[r2SCAN meta-GGA] GaN–a-Zr0.9Ba0.1O1.38N0.35 interface (remark: a learned potential made the glass): mass density of the insulator = 5.201 g/cm3, optical permittivity of the dielectric = 4.758
[r2SCAN meta-GGA] Si–a-Ti0.6Al0.4O1.1N0.47 interface (remark: a learned potential made the glass; this method failed its lab check): mass density of the insulator = 3.464 g/cm3, optical permittivity of the dielectric = 5.112
[r2SCAN meta-GGA] amorphous Nd0.6Si0.4O1.7 on 4H-SiC (remark: a learned potential made the glass): mass density of the insulator = 5.251 g/cm3, optical permittivity of the dielectric = 3.357
[r2SCAN meta-GGA] GaN–a-LaTaO4 interface (remark: a learned potential made the glass): mass density of the insulator = 6.990 g/cm3, optical permittivity of the dielectric = 4.053
[r2SCAN meta-GGA] amorphous Si0.8Sc0.2O1.9 on 4H-SiC (remark: a learned potential made the glass): mass density of the insulator = 2.397 g/cm3, optical permittivity of the dielectric = 2.375
[r2SCAN meta-GGA] amorphous Lu0.6Hf0.4O1.24N0.31 on Ge7Sn (remark: a learned potential made the glass; this method failed its lab check): mass density of the insulator = 9.403 g/cm3, optical permittivity of the dielectric = 4.305
[r2SCAN meta-GGA] amorphous Al2Mg2O5 on Ge (remark: a learned potential made the glass; this method failed its lab check): mass density of the insulator = 2.834 g/cm3, optical permittivity of the dielectric = 2.681
[r2SCAN meta-GGA] amorphous Hf0.8Ge0.2O2 on Si3Ge (remark: a learned potential made the glass; this method failed its lab check): mass density of the insulator = 7.899 g/cm3, optical permittivity of the dielectric = 3.864
[r2SCAN meta-GGA] Ge–a-Ta0.6Ge0.4O2.3 interface (remark: a learned potential made the glass; this method failed its lab check): mass density of the insulator = 5.587 g/cm3, optical permittivity of the dielectric = 3.335
[r2SCAN meta-GGA] single-layer WSe2–a-SiO1.71N0.19 interface (remark: a learned potential made the glass; this method failed its lab check): mass density of the insulator = 2.292 g/cm3, optical permittivity of the dielectric = 2.270
[r2SCAN meta-GGA] amorphous Ca2Y2O5 on 4H-SiC (remark: a learned potential made the glass): mass density of the insulator = 3.921 g/cm3, optical permittivity of the dielectric = 3.492
[r2SCAN meta-GGA] 4H-SiC–a-Ga0.9B0.1O1.5 interface (remark: a learned potential made the glass): mass density of the insulator = 4.685 g/cm3, optical permittivity of the dielectric = 3.257
[r2SCAN meta-GGA] amorphous Si0.6Pr0.4O1.8 on GaN (remark: a learned potential made the glass): mass density of the insulator = 4.162 g/cm3, optical permittivity of the dielectric = 2.950
[r2SCAN meta-GGA] GaN–a-Ge0.6Hf0.4O2 interface (remark: a learned potential made the glass): mass density of the insulator = 5.811 g/cm3, optical permittivity of the dielectric = 3.261
[r2SCAN meta-GGA] amorphous TaYO4 on SiGe3 (remark: a learned potential made the glass; this method failed its lab check): mass density of the insulator = 6.546 g/cm3, optical permittivity of the dielectric = 3.909
[r2SCAN meta-GGA] amorphous Hf0.7Ti0.3O2 on Ge (remark: a learned potential made the glass; this method failed its lab check): mass density of the insulator = 7.440 g/cm3, optical permittivity of the dielectric = 4.368